Computed values

Crystal & System & Functional & Remark & ω_max of H (harmonic) [1/cm] & H Bader charge [e] \\
\hline
single hydrogen atom at an oxygen vacancy site in a-InGaZnO4 & +1 charge state, H–Ga bond length 1.57 Å, shortest H···O distance 2.77 Å & r2SCAN & a learned potential made the glass; this method's wavenumbers just missed their lab check & 1809 & -0.41 \\
O vacancy holding one H in amorphous Ga-Zn oxide (Ga:Zn = 1:5) & q = +1, H–Zn = 1.66 and 1.67 Å, nearest O at 2.71 Å from H & r2SCAN & a learned potential made the glass; this method's wavenumbers just missed their lab check & 1632 & -0.44 \\
O vacancy holding one H in amorphous In-Ga oxide (In:Ga = 1:1) & H bound to Ga/In at 1.60/1.94 Å, q = +1, no O closer to H than the one at 2.58 Å & r2SCAN & a learned potential made the glass; this method's wavenumbers just missed their lab check & 1840 & -0.44 \\
interstitial H in amorphous Ga-Zn oxide (Ga:Zn = 1:2) & charge -1, with H bonded to Ga at 1.59 Å, Zn at 1.74 Å, and 2.35 Å from the nearest O & r2SCAN & a learned potential made the glass; this method's wavenumbers just missed their lab check & 1804 & -0.41 \\
O vacancy holding one H in amorphous Ga-Zn oxide (Ga:Zn = 5:1) & q = -1, H–Ga = 1.54 and 2.07 Å, nearest O at 2.55 Å from H & r2SCAN & a learned potential made the glass; this method's wavenumbers just missed their lab check & 2015 & -0.46 \\
interstitial hydrogen in amorphous indium zinc oxide (In:Zn = 2:1) & H bound to Zn/In at 1.63/2.09 Å, q = -1, no O closer to H than the one at 2.49 Å & r2SCAN & a learned potential made the glass; this method's wavenumbers just missed their lab check & 1536 & -0.42 \\
an O vacancy holding one H in amorphous In-Ga-Zn oxide (In:Ga:Zn = 5:1:6) & charge +1, with H bonded to Ga at 1.64 Å, Zn at 1.86 Å, and 2.75 Å from the nearest O & r2SCAN & a learned potential made the glass; this method's wavenumbers just missed their lab check & 1586 & -0.44 \\
H_O (one H on an O site) in amorphous In-Ga-Zn oxide with In:Ga:Zn = 5:1:3 & H bound to Zn/In at 1.60/2.05 Å, q = +1, no O closer to H than the one at 2.66 Å & r2SCAN & a learned potential made the glass; this method's wavenumbers just missed their lab check & 1598 & -0.46 \\
H interstitial in 1:4:1 (In:Ga:Zn) amorphous In-Ga-Zn oxide & q = -1, H–Ga = 1.62 and 2.19 Å, nearest O at 2.44 Å from H & r2SCAN & a learned potential made the glass; this method's wavenumbers just missed their lab check & 1656 & -0.46 \\
single hydrogen atom at an oxygen vacancy site in a-Ga2O3 & +1 charge state, H–Ga bond length 1.56 Å, shortest H···O distance 2.75 Å & r2SCAN & a learned potential made the glass; this method's wavenumbers just missed their lab check & 1862 & -0.41 \\
interstitial hydrogen in amorphous indium gallium oxide (In:Ga = 3:1) & H bound to Ga/In at 1.68/1.74 Å, q = -1, no O closer to H than the one at 2.27 Å & r2SCAN & a learned potential made the glass; this method's wavenumbers just missed their lab check & 2102 & -0.44 \\
H_O (one H on an O site) in amorphous In-Ga-Zn oxide with In:Ga:Zn = 2:1:2 & H bound to Ga/Zn at 1.61/1.86 Å, q = +1, no O closer to H than the one at 2.78 Å & r2SCAN & a learned potential made the glass; this method's wavenumbers just missed their lab check & 1739 & -0.43 \\